With SevenNet-l3i5 (machine-learned potential), we obtain for CuAgB2F10 (P4) a volume of 13 A^3/atom.

With MACE-MPA-0 (machine-learned potential), we obtain for substitutional indium on the gallium site (InGa) in CsGaS3 (P2_1/c) (1/8 substitution) a substitutional energy of 0.6 eV.

Calculations on substitutional sulfur on the chlorine site (SCl) (6-fold site) in RbCl2 (I4/mmm) (1/20 substitution) with r²SCAN yield a M_tot per cell of 1 μ_B and a highest spin moment of any atom of 0.468 μ_B.

With r²SCAN, we obtain for a neutral cobalt-on-rhodium antisite defect (CoRh) in TaRhCoZn (I-4m2) (calculated in a cell of 32 atoms) an average DOS within approximately ±0.4 eV of the Fermi level of 0.391 states/eV per atom.

Calculations on substitutional iron on the cobalt site (FeCo) (site 2 of 2) in Co2Pt4AuCu (P4mm) (dopant: Fe, 25%) with LDA yield an average DOS within approximately ±0.4 eV of the Fermi level of 0.990 states/eV per atom, a spin polarisation of the electronic states near the Fermi level of -26.38 %, a M_tot per cell of 10.29 μ_B and a highest spin moment of any atom of 2.848 μ_B.

With SG4, we obtain for the (001) surface of Hf2Ni3Cu4 (C2/m) (18.1 Å film) a work function φ of 4.7 eV.

With HSE06+D3, we obtain for CuC2NH2Br (P-1) a calculated band gap of 2.2 eV.

With PBEsol, we obtain for the (010) surface of MgSn5Te6 (C2/m) (6.6 Å film) (remark: doubtful) a work function φ of 4.5 eV.

With r2SCAN+D3(BJ)-ATM, we obtain for MgCdSeTe (Cc) a formation enthalpy of -0.9 eV per atom.

With r²SCAN, we obtain for a (001)-oriented surface of Zr3Se4 (C2/m) (slab thickness = 11.8 Å) a work function φ of 4.7 eV.

Calculations on a freestanding sheet of ZrTi2SnSe8 (C2/m) (2-layer) with r2SCAN+D3(BJ) yield a thickness between the outermost atoms of 9.299 angstrom.

With vdW-DF-cx, we obtain for YZrCu4Si4 (P4/mmm) an average DOS within approximately ±0.4 eV of the Fermi level of 0.220 states/eV per atom.

With HSE06, we obtain for a (110)-oriented surface of NbNi (P4/mmm) (slab thickness = 9.6 Å) a work function φ of 4.0 eV.

With r²SCAN, we obtain for a neutral Au vacancy in AuNiSb (F-43m) (24-atom cell, from the pure elements) a ΔEf of 0.6 eV.

Calculations on a neutral vacant gold site (VAu) (site 2 of 5) in Au12CuIn3 (P4/mmm) (32-atom host supercell, chemical potentials taken from the elemental phases) with r²SCAN yield a ΔEf of 0.2 eV.

With HSE03, we obtain for a sheet of HfPt2S3Se3 (Cm) (2 layers) a calculated band gap of 1.0 eV.

Calculations on Ni3Al (trinickel aluminide) (Pmmn) with PBEsol yield an average DOS within approximately ±0.2 eV of the Fermi level of 1.235 states/eV per atom.

Calculations on substitutional yttrium on the bismuth site (YBi) (site 1 of 2) in SrBi2O4 (C2/m) (dopant: Y, 25%) with HISS+SOC yield a calculated width of the largest electronic gap close to EF of 3.857 eV and a calculated energy gap between occupied and unoccupied states of 3.857 eV.

With HSEsol, we obtain for a (010)-oriented surface of Mn2HfWO8 (Cmmm) (slab thickness = 7.0 Å) (remark: not the ground state) an ionization potential (IP) of 8.0 eV.

With r2SCAN+D3(BJ), we obtain for a freestanding sheet of Bi2Sb2S3Se3 (Pmc2_1) (2-layer) (remark: doubtful) an ionization potential (IP) of 5.6 eV.

Calculations on a (010)-oriented surface of Sc5BiTe4 (Immm) (slab thickness = 5.8 Å) with LDA yield a calculated band gap of 0.0 eV.

With PBEsol+D3(BJ), we obtain for a neutral boron interstitial defect (B_i) in Ba2CaMg3 (P4/mmm) (calculated in a cell of 24 atoms) an average DOS within approximately ±0.4 eV of the Fermi level of 0.921 states/eV per atom.

Calculations on LuWN3 (C2/c) with PBEsol (remark: doubtful) yield an electron band mass of 1.29 m_e.

Calculations on a neutral vacant bismuth site (VBi) in AuNiBi (F-43m) (calculated in a cell of 24 atoms) with HSE06 yield an average DOS within approximately ±0.4 eV of the Fermi level of 0.349 states/eV per atom.

With PET-OMAD-S (machine-learned potential), we obtain for SrAg2Te2 (I4/mmm) a wavenumber of the lowest-lying optical phonon at the Brillouin zone centre (negative if imaginary) of 67.29 cm-1.

Calculations on a (11-20)-oriented surface of SrHOBr (P6_3mc) (slab thickness = 6.2 Å) with r²SCAN yield a surface formation energy of 0.5 J/m^2.

Calculations on a (110)-oriented surface of Rb4Hg2O (C2/m) (slab thickness = 12.3 Å) with PBEsol yield a surface formation energy of 0.1 J/m^2.

With r²SCAN, we obtain for NbSe (niobium monoselenide) (P-6m2) a bulk modulus of 158 GPa.

With r²SCAN, we obtain for a (11-20)-oriented surface of Mg2Pb2SnS5 (R3m) (slab thickness = 7.9 Å) (remark: doubtful: the cells may differ in a second way, such as a distortion that only some of them made, so their differences needn't come from the stated change) an ionization potential (IP) of 5.1 eV.

With r²SCAN, we obtain for substitutional tantalum on the yttrium site (TaY) (20-fold site) in YCuAl2 (C2/m) (1/9 substitution) an average DOS within approximately ±0.4 eV of the Fermi level of 0.465 states/eV per atom.

With MACE-MPA-0 (machine-learned potential), we obtain for a (001)-oriented surface of ScFe4P2 (P4_2/mnm) (slab thickness = 3.5 Å) a surface formation energy of 2.1 J/m^2.

With r²SCAN, we obtain for a neutral cesium self-interstitial (Cs_i) in CsRbHgF6 (P3m1) (27-atom host supercell, chemical potentials taken from the elemental phases) a ΔEf of -2.6 eV.